We ran r2SCAN on a (231)-oriented Fe$_2$NiB surface in No. 82 and found that its surface energy γ is 2.54 J/m².

We ran r2SCAN on a (001)-oriented NbSiSb surface in No. 129 and found that its surface energy γ is 0.88 J/m².